Within r2SCAN, Ca3Zn2Sn4 [C2/m, No. 12] is found to have a plasma energy ħω_p of 2.83 eV, an rms band velocity at the Fermi level of 6.59 ×10⁵ m/s, an interconnect figure of merit ρλ of 42.5 ×10⁻¹⁶ Ω m², a lowest Drude plasma frequency of 1.94 eV, a largest principal value of ωp of 3.27 eV and a product of bulk resistivity and mean free path (ρ0λ) along the optimal axis of 33.5 ×10⁻¹⁶ Ω m².
BaEuZnTe3 [Cmcm] was studied in r²SCAN+rVV10, where its total magnetic moment per atom equals 1.17 μB per atom.
Within r2SCAN, CoIr5 [Cmmm, No. 65] is found to have a bulk modulus B0 of 337 GPa.
Cs2IrI2Cl4 [I4/mmm] was studied in HSE06, where its computed spin-resolved band gap (one channel) equals 2.49 eV.